Relaxed structures from a DFT study of O on As's site at the Al core of the 30° Shockley partial in AlAs (F-43m)

They can include metastable forms and reference structures, such as a clean host or a free molecule. Learned potentials proposed many of the starting structures, and made any amorphous part.

The defect in the dipole's cell (Al288As287O, charge +1), relaxed in r2SCAN:
576
Lattice="21.4726 -19.6914 0.9582 20.3661 19.6914 -0.876 0 0 16.0645" pbc="T T T"
As 12.51 9.427 -0.383
Al 14.847 10.24 -0.259
Al 28.778 10.214 -0.295
As 17.216 6.147 -0.205
As 24.19 6.129 -0.161
Al 26.497 6.947 -0.214
Al 19.541 6.955 -0.169
As 19.512 9.412 -0.186
As 26.468 9.4 -0.221
Al 21.832 10.226 -0.176
As 14.873 12.707 -0.238
Al 17.208 13.515 -0.16
Al 24.147 13.498 -0.173
As 21.961 2.856 -0.084
Al 17.288 3.691 -0.137
Al 24.275 3.673 -0.1
As 21.833 12.684 -0.146
As 17.271 15.976 -0.076
As 24.169 15.957 -0.101
Al 15.239 0.418 0.036
Al 22.071 0.4 0.027
Al 19.605 16.807 -0.049
As 12.993 -0.461 0.124
Al 26.92 -2.858 0.22
As 31.68 -3.579 0.347
Al 13.016 -2.926 0.279
Al 10.745 -6.314 0.467
Al 31.667 -6.071 0.465
As 10.78 -3.902 0.471
As 8.407 -7.033 0.602
Al 6.102 -2.904 0.712
Al 34.002 -2.752 0.794
As 6.146 -0.43 0.85
Al 3.906 0.444 0.954
As 41.271 -0.42 1.057
Al 38.972 0.414 1.112
As 34.135 -0.261 1.174
As 4.229 2.888 1.202
O 32.527 2.904 1.187
Al 34.267 3.604 1.333
Al 6.591 3.689 1.269
As 6.651 6.151 1.369
As 34.51 6.076 1.494
Al 8.997 6.941 1.55
Al 11.346 10.275 1.601
As 11.439 2.821 1.662
As 13.705 6.144 1.705
Al 29.963 6.959 1.658
As 29.953 9.409 1.691
As 9.596 -0.617 1.756
Al 13.764 3.684 1.782
Al 27.747 3.698 1.836
As 20.708 6.134 1.848
As 27.663 6.145 1.791
Al 23.024 6.949 1.843
Al 16.037 6.961 1.789
As 16.019 9.423 1.762
As 22.992 9.405 1.829
Al 18.349 10.233 1.819
Al 25.305 10.217 1.792
As 18.363 12.693 1.85
As 25.3 12.672 1.818
As 30.252 -0.273 1.925
As 18.463 2.863 1.893
As 25.449 2.856 1.91
Al 20.782 3.678 1.909
Al 20.686 13.511 1.872
Al 23.057 16.804 1.934
As 23.255 -0.423 2.037
Al 25.559 0.398 1.999
As 20.737 15.972 1.953
As 16.306 -0.415 2.099
Al 11.786 0.405 2.052
Al 18.61 0.41 2.053
Al 32.286 1.219 2.097
As 18.733 -16.815 2.2
Al 21.057 -15.983 2.164
As 21.137 -13.524 2.24
Al 23.464 -12.701 2.249
Al 21.133 -6.158 2.246
As 21.079 -3.698 2.177
Al 16.439 -2.873 2.207
Al 23.398 -2.88 2.179
Al 16.474 -12.756 2.294
As 16.502 -10.287 2.326
As 23.495 -10.238 2.277
Al 18.823 -9.447 2.281
Al 25.825 -9.415 2.32
As 18.813 -6.984 2.265
As 25.831 -6.946 2.291
Al 14.182 -6.171 2.348
As 14.14 -3.711 2.306
As 28.147 -3.627 2.266
Al 30.479 -2.738 2.288
Al 28.163 -6.106 2.358
Al 9.565 -3.019 2.396
As 30.495 -10.269 2.463
Al 11.897 -9.461 2.463
As 11.881 -7.014 2.498
As 32.838 -6.933 2.501
Al 7.243 -6.215 2.618
Al 35.174 -6.123 2.704
As 7.256 -3.763 2.669
Al 7.498 0.415 2.736
As 35.217 -3.646 2.775
Al 37.581 -2.873 2.889
As 2.834 -0.422 2.971
Al 0.541 0.421 3.025
As 37.785 -0.414 3.089
Al 35.485 0.393 3.158
As 7.815 2.826 3.262
As 35.485 2.877 3.35
Al 33.453 6.967 3.533
Al 10.187 3.595 3.603
As 10.18 6.081 3.587
As 12.511 9.426 3.634
As 31.129 6.175 3.659
Al 12.51 6.947 3.691
Al 28.783 10.228 3.704
As 14.945 2.859 3.831
As 17.212 6.138 3.812
Al 19.538 6.951 3.849
Al 26.496 6.96 3.802
As 19.515 9.411 3.83
As 26.472 9.413 3.791
Al 21.836 10.227 3.84
Al 14.843 10.252 3.753
As 14.859 12.725 3.768
Al 24.164 13.508 3.842
Al 28.981 0.361 3.94
As 28.818 2.834 3.876
As 21.958 2.858 3.926
Al 17.279 3.679 3.883
Al 24.264 3.679 3.906
As 24.192 6.135 3.851
As 21.846 12.688 3.868
Al 17.198 13.519 3.855
As 17.249 15.981 3.94
As 24.217 15.973 3.912
As 26.685 -0.426 4.036
Al 22.095 0.402 4.035
Al 19.582 16.808 3.969
As 19.797 -0.42 4.053
Al 15.084 0.41 4.075
As 22.208 -16.81 4.161
Al 17.495 -15.993 4.175
Al 24.543 -15.981 4.174
Al 19.966 -12.712 4.25
As 17.608 -3.701 4.21
As 24.582 -3.696 4.208
Al 19.915 -2.876 4.177
Al 26.904 -2.87 4.24
As 12.747 -0.429 4.188
Al 30.971 3.826 4.158
As 17.639 -13.537 4.289
As 24.621 -13.521 4.26
Al 26.956 -12.704 4.324
As 19.992 -10.25 4.284
As 26.994 -10.237 4.341
Al 15.371 -9.444 4.345
Al 22.317 -9.429 4.28
As 15.352 -6.988 4.338
As 22.307 -6.969 4.262
Al 17.661 -6.159 4.274
Al 24.634 -6.153 4.285
Al 12.958 -2.885 4.299
As 13.065 -10.282 4.436
Al 29.328 -9.416 4.445
As 29.345 -6.935 4.39
As 31.704 -3.58 4.358
Al 10.691 -6.155 4.489
Al 31.672 -6.073 4.474
As 10.646 -3.664 4.5
As 8.4 -7.01 4.611
Al 6.175 -2.903 4.723
Al 34.058 -2.825 4.796
As 6.432 -0.436 4.815
Al 32.252 0.891 4.786
Al 4.09 0.412 4.939
As 41.189 -0.417 5.082
Al 38.889 0.417 5.143
As 34.311 -0.387 5.162
As 4.259 2.87 5.205
Al 6.609 3.678 5.267
As 6.66 6.143 5.371
Al 34.586 3.803 5.477
As 34.598 6.232 5.542
Al 9.001 6.941 5.558
Al 11.344 10.276 5.616
As 11.397 2.791 5.704
As 13.694 6.126 5.726
Al 29.951 6.992 5.713
As 29.947 9.434 5.697
Al 13.742 3.659 5.809
As 27.655 6.151 5.806
Al 16.03 6.953 5.804
As 16.015 9.418 5.771
As 22.993 9.402 5.846
Al 18.347 10.229 5.833
Al 25.307 10.212 5.811
As 25.296 12.666 5.84
As 30.317 -0.307 5.903
As 18.468 2.864 5.907
As 25.397 2.854 5.933
As 32.33 3.038 5.921
Al 20.786 3.678 5.926
Al 27.678 3.701 5.897
As 20.711 6.134 5.864
Al 23.027 6.946 5.861
As 18.363 12.691 5.858
Al 20.688 13.509 5.882
Al 23.062 16.808 5.934
Al 18.625 0.409 6.037
Al 25.534 0.397 6.039
As 20.742 15.971 5.954
As 16.327 -0.421 6.052
As 23.237 -0.425 6.065
As 18.674 -16.809 6.171
Al 21.018 -15.984 6.157
As 21.081 -3.691 6.199
Al 16.44 -2.878 6.206
Al 23.397 -2.878 6.199
As 21.122 -13.525 6.25
Al 16.542 -12.673 6.322
Al 23.452 -12.699 6.263
As 23.489 -10.237 6.291
Al 18.849 -9.415 6.3
Al 25.82 -9.418 6.338
As 18.824 -6.96 6.286
As 25.827 -6.951 6.307
Al 14.187 -6.176 6.347
Al 21.141 -6.148 6.265
As 14.142 -3.719 6.282
As 28.142 -3.643 6.277
Al 30.473 -2.761 6.293
Al 11.657 0.391 6.271
As 16.534 -10.223 6.352
Al 11.901 -9.467 6.447
As 11.886 -7.02 6.441
Al 28.158 -6.117 6.375
As 30.495 -10.271 6.474
As 32.834 -6.933 6.517
Al 7.239 -6.228 6.644
Al 9.538 -3.016 6.633
Al 35.173 -6.135 6.733
As 7.234 -3.78 6.723
As 35.214 -3.665 6.823
Al 37.57 -2.873 6.916
As 2.859 -0.415 6.913
Al 0.558 0.421 6.987
Al 7.365 0.437 6.958
As 37.713 -0.41 7.138
Al 35.406 0.451 7.239
As 9.539 -0.608 7.255
As 7.775 2.859 7.298
As 35.664 2.901 7.456
Al 10.163 3.612 7.633
As 10.17 6.092 7.604
Al 33.431 7.022 7.575
As 12.51 9.426 7.648
As 31.11 6.245 7.718
Al 12.505 6.949 7.706
Al 28.776 10.218 7.731
As 14.972 2.863 7.845
As 17.219 6.148 7.828
Al 26.498 6.95 7.833
As 19.515 9.412 7.846
As 26.469 9.401 7.812
Al 14.846 10.241 7.768
As 14.87 12.707 7.784
Al 29.047 0.444 7.891
As 28.843 2.893 7.888
Al 17.294 3.692 7.899
Al 24.253 3.676 7.946
Al 31.082 3.816 7.862
As 24.19 6.131 7.873
Al 19.545 6.954 7.867
Al 21.836 10.223 7.859
As 21.835 12.682 7.886
Al 17.206 13.515 7.867
Al 24.15 13.495 7.86
As 17.269 15.976 7.948
As 24.17 15.954 7.93
As 26.745 -0.405 8.027
As 21.947 2.855 7.952
Al 19.604 16.806 7.979
As 22.2 -16.808 8.148
As 19.763 -0.414 8.078
Al 15.24 0.419 8.069
Al 22.073 0.399 8.062
Al 17.608 -15.983 8.239
Al 24.541 -15.985 8.168
As 17.593 -3.687 8.229
As 24.591 -3.686 8.222
Al 19.904 -2.869 8.194
Al 26.914 -2.858 8.25
As 12.995 -0.46 8.157
As 17.671 -13.522 8.313
As 24.621 -13.525 8.263
Al 19.986 -12.699 8.274
Al 26.959 -12.718 8.332
As 20.006 -10.24 8.303
Al 22.327 -9.422 8.299
As 22.315 -6.962 8.278
Al 17.656 -6.144 8.293
Al 24.639 -6.146 8.3
Al 13.018 -2.925 8.31
As 26.993 -10.249 8.354
Al 15.37 -9.416 8.37
As 15.342 -6.962 8.361
As 29.34 -6.946 8.407
As 31.689 -3.585 8.382
As 13.053 -10.221 8.464
Al 29.327 -9.425 8.459
Al 10.749 -6.314 8.497
Al 31.667 -6.074 8.492
As 10.782 -3.902 8.501
As 8.409 -7.03 8.627
Al 6.104 -2.909 8.745
Al 34.042 -2.809 8.837
As 6.146 -0.434 8.88
Al 3.905 0.441 8.983
As 41.257 -0.42 9.077
Al 38.954 0.411 9.128
As 34.196 -0.361 9.223
As 4.221 2.887 9.225
Al 6.586 3.687 9.297
As 6.647 6.148 9.399
Al 34.553 3.762 9.501
As 34.592 6.206 9.55
Al 8.995 6.938 9.58
Al 11.342 10.271 9.633
As 11.439 2.821 9.694
As 13.705 6.145 9.738
Al 29.95 7.023 9.745
As 29.943 9.46 9.735
As 9.596 -0.618 9.787
As 32.257 3.031 9.785
Al 13.764 3.684 9.815
As 27.667 6.143 9.834
Al 16.037 6.963 9.821
As 16.017 9.426 9.793
Al 25.314 10.214 9.833
As 30.079 -0.425 9.937
As 18.47 2.867 9.932
Al 27.717 3.686 9.923
As 20.715 6.135 9.885
Al 23.033 6.946 9.886
As 22.999 9.403 9.865
Al 18.348 10.233 9.85
As 18.361 12.694 9.88
As 25.303 12.669 9.853
Al 20.685 13.51 9.902
Al 25.572 0.401 10.038
As 25.423 2.857 9.957
Al 20.793 3.679 9.957
As 20.736 15.971 9.982
Al 23.056 16.802 9.964
As 16.311 -0.41 10.133
As 23.266 -0.42 10.07
Al 11.785 0.405 10.084
Al 18.616 0.413 10.088
As 18.759 -16.819 10.219
Al 21.073 -15.986 10.186
As 21.084 -3.688 10.209
Al 16.443 -2.868 10.241
Al 23.401 -2.875 10.211
As 21.141 -13.526 10.271
Al 16.535 -12.682 10.336
Al 23.464 -12.706 10.28
As 23.49 -10.245 10.309
Al 18.85 -9.416 10.314
As 18.826 -6.96 10.297
As 25.812 -6.969 10.323
Al 21.143 -6.145 10.278
As 14.143 -3.703 10.339
As 28.1 -3.687 10.296
Al 30.421 -2.83 10.324
Al 32.21 0.653 10.347
As 16.536 -10.23 10.362
Al 25.818 -9.43 10.352
Al 14.185 -6.161 10.383
Al 28.139 -6.147 10.392
Al 9.566 -3.021 10.428
As 30.492 -10.274 10.493
Al 11.899 -9.446 10.507
As 11.884 -7 10.532
As 32.835 -6.939 10.532
Al 7.249 -6.225 10.655
Al 35.18 -6.154 10.744
As 7.258 -3.77 10.702
As 35.238 -3.693 10.821
Al 7.496 0.413 10.767
Al 37.592 -2.887 10.924
As 2.832 -0.423 10.998
Al 0.538 0.419 11.049
As 37.818 -0.432 11.124
Al 35.521 0.373 11.208
As 7.811 2.825 11.292
As 35.685 2.852 11.447
Al 10.183 3.595 11.634
As 10.177 6.08 11.619
Al 33.441 6.999 11.583
As 31.116 6.25 11.737
Al 12.508 6.947 11.723
As 12.508 9.425 11.667
Al 31.149 3.822 11.812
As 17.212 6.14 11.844
As 26.479 9.407 11.835
Al 14.842 10.245 11.791
Al 28.791 10.223 11.772
As 14.86 12.714 11.815
As 14.946 2.861 11.864
As 28.904 2.853 11.908
Al 17.279 3.68 11.918
As 24.206 6.132 11.895
Al 19.539 6.952 11.883
Al 26.516 6.951 11.852
As 19.515 9.412 11.862
Al 21.837 10.228 11.873
As 21.846 12.689 11.9
Al 17.198 13.513 11.89
Al 24.164 13.508 11.875
As 24.217 15.973 11.944
Al 29 0.374 11.998
As 21.981 2.862 11.976
Al 24.297 3.676 11.978
As 17.253 15.973 11.979
Al 19.586 16.804 12.002
As 19.807 -0.414 12.087
As 26.696 -0.424 12.079
Al 15.085 0.412 12.107
Al 22.109 0.405 12.072
As 22.212 -16.811 12.193
Al 17.613 -15.991 12.245
Al 24.545 -15.984 12.205
As 17.613 -3.692 12.244
As 24.576 -3.696 12.241
Al 19.921 -2.87 12.21
As 12.747 -0.427 12.221
As 17.673 -13.527 12.325
As 24.621 -13.524 12.293
Al 19.987 -12.702 12.288
As 20.003 -10.242 12.318
Al 22.323 -9.425 12.314
As 22.307 -6.966 12.295
Al 24.632 -6.154 12.318
Al 17.668 -6.148 12.308
Al 12.959 -2.883 12.333
Al 26.897 -2.872 12.272
Al 26.956 -12.708 12.357
As 26.993 -10.242 12.374
Al 15.38 -9.424 12.383
As 15.359 -6.972 12.373
As 29.343 -6.946 12.423
As 31.705 -3.585 12.396
As 13.075 -10.253 12.478
Al 29.328 -9.423 12.478
Al 10.691 -6.151 12.526
Al 31.672 -6.075 12.507
As 10.646 -3.661 12.534
As 8.402 -7.012 12.658
Al 6.175 -2.906 12.754
Al 34.087 -2.857 12.837
As 6.431 -0.437 12.847
Al 32.294 0.635 12.933
Al 4.088 0.412 12.97
As 41.21 -0.423 13.115
Al 38.916 0.413 13.176
As 4.258 2.87 13.24
As 34.442 -0.455 13.256
Al 6.608 3.677 13.3
As 6.659 6.143 13.405
Al 34.589 3.742 13.471
As 34.598 6.192 13.564
Al 9.001 6.94 13.591
As 11.394 2.791 13.735
Al 11.343 10.277 13.65
As 32.323 2.951 13.753
Al 13.739 3.659 13.841
As 13.693 6.126 13.758
Al 29.988 6.947 13.792
Al 16.028 6.952 13.837
As 16.015 9.416 13.808
As 29.957 9.405 13.769
Al 25.306 10.213 13.845
As 18.47 2.865 13.941
Al 27.821 3.68 13.945
As 20.712 6.134 13.897
As 27.683 6.133 13.857
Al 23.028 6.947 13.894
As 22.993 9.403 13.879
Al 18.346 10.229 13.866
As 18.364 12.69 13.894
As 25.295 12.667 13.874
Al 20.688 13.51 13.914
As 30.275 -0.369 13.998
As 25.495 2.863 13.994
Al 20.789 3.678 13.961
As 20.743 15.971 13.99
Al 23.063 16.808 13.966
As 16.328 -0.42 14.085
As 23.252 -0.418 14.104
Al 18.626 0.41 14.068
Al 25.553 0.403 14.076
Al 21.054 -15.985 14.212
As 21.084 -3.688 14.234
Al 16.441 -2.877 14.24
Al 23.401 -2.874 14.233
As 18.732 -16.816 14.25
As 21.132 -13.525 14.291
Al 16.533 -12.687 14.345
Al 23.457 -12.699 14.3
As 23.489 -10.239 14.327
Al 18.849 -9.418 14.332
As 18.825 -6.961 14.32
As 25.818 -6.96 14.34
Al 21.142 -6.146 14.299
As 14.143 -3.717 14.317
As 28.119 -3.669 14.307
Al 30.443 -2.798 14.33
Al 11.655 0.392 14.303
As 16.536 -10.233 14.382
Al 25.818 -9.423 14.371
Al 14.187 -6.175 14.382
Al 28.148 -6.133 14.405
As 30.494 -10.271 14.51
Al 11.896 -9.462 14.485
As 11.885 -7.016 14.478
As 32.833 -6.932 14.554
Al 7.238 -6.226 14.684
Al 9.537 -3.015 14.667
Al 35.173 -6.139 14.781
As 7.232 -3.779 14.758
As 35.214 -3.67 14.885
As 2.865 -0.415 14.948
Al 37.575 -2.879 14.955
Al 0.566 0.421 15.025
Al 7.364 0.438 14.99
As 37.775 -0.422 15.188
As 9.538 -0.607 15.288
Al 35.483 0.431 15.294
As 7.776 2.859 15.331
As 35.646 2.882 15.48
As 10.171 6.093 15.638
Al 33.428 7.004 15.587
Al 10.162 3.613 15.665
Al 12.505 6.95 15.739
As 31.175 6.071 15.775
As 14.967 2.862 15.875
Al 31.415 3.589 15.923
Al 29.053 0.423 15.975
As 29.044 2.879 15.979
As 19.762 -0.416 16.11
As 26.751 -0.408 16.076
As 22.215 -16.81 16.206
Al 24.551 -15.984 16.212
Al 19.903 -2.872 16.227
Al 17.593 -15.984 16.28
As 17.661 -13.528 16.343
As 24.625 -13.523 16.3
Al 19.979 -12.703 16.308
As 20.001 -10.244 16.336
Al 22.323 -9.423 16.334
As 22.314 -6.964 16.312
Al 17.652 -6.152 16.326
Al 24.639 -6.145 16.335
As 17.592 -3.692 16.262
As 24.595 -3.685 16.258
Al 26.962 -12.715 16.368
As 26.995 -10.245 16.388
Al 15.366 -9.432 16.398
As 15.34 -6.974 16.393
As 29.341 -6.94 16.44
As 13.052 -10.239 16.491
Al 29.328 -9.421 16.495
